| formula | system | method | remark | result |
|---|---|---|---|---|
| perovskite SrTiO3 with 1 Mg for Ti and 2 Nb for Ti in 4 formula units | lowest arrangement found, stress-free, space group P1, pseudocubic axes a ≤ b ≤ c, single domain at 0 K and fixed strain | r2SCAN+rVV10 with PBEsol's Born charges and ε∞ | this method missed its lab check; functionals disagree on how polar it is; seems to include a switch that may be irreversible; the cell is polar, so this may be a frozen ferroelectric's response; omits the quantum motion that keeps real SrTiO3 non-polar | effective dielectric constant along the a axis over a ±1 MV/cm field range 136; P(1 MV/cm) − P(0) along a in the stiffer sense 8.25 μC/cm²; capacitive energy density at an a-axis electric field of 1 MV/cm with the stiffer polarity 3.12 J/cm³; a-axis polarisation induced by a field of 1 MV/cm in the more polarisable sense 15.73 μC/cm²; volumetric energy density on charging to 1 MV cm⁻¹ in the dielectrically softer sense along a 3.99 J/cm³ |
| rutile TiO2 with 1 Al for Ti and 1 F for O in 8 formula units | lowest arrangement found, (110) film clamped to the lattice of SnO2, space group P1, the ideal rutile cell's axes a ≤ b, single domain at 0 K and fixed strain | r2SCAN+rVV10 with PBEsol's Born charges and ε∞ | this method missed its lab check; the cell is polar, so this may be a frozen ferroelectric's response; undoped rutile TiO2 comes out much too soft | relative permittivity normal to the film between −1 and +1 MV/cm 40.4; induced OOP polarization at 1 MV/cm (dielectrically stiffer sense) 3.40 μC/cm²; energy density ∫E dP on charging to 1 MV/cm in the stiffer of the two out-of-plane directions 1.69 J/cm³ |
| superlattice of alternating rutile TiO₂ and SiO₂ layers in the (001) orientation | 7/1 cation-layer stacking, stress-free C2/m structure, ideal rutile axes, a ≤ b, monodomain, clamped-cell response at 0 K | DFT-LDA | the same calculation in r2SCAN+rVV10 missed its lab check; undoped rutile TiO2 comes out much too soft | secant permittivity along the layer normal between ±1 MV/cm 128; field-induced out-of-plane polarization at 1 MV/cm 11.27 μC/cm²; stored energy density U at 1 MV/cm along the stacking direction 5.51 J/cm³ |
| TiO₂ (anatase, 8 f.u. cell, 6 Sn in place of Ti) | model: one quasi-random cell, geometry: stress-free, space group: C2/m, axes: ideal anatase with a ≤ b, single domain, 0 K, fixed strain | GGA-PBEsol | the same calculation in r2SCAN+rVV10 missed its lab check | dielectric constant along b between fields of ±1 MV/cm 15.5; induced polarisation along the b axis at 1 MV/cm 1.28 μC/cm²; stored energy density at 1 MV/cm along the b axis 0.64 J/cm³ |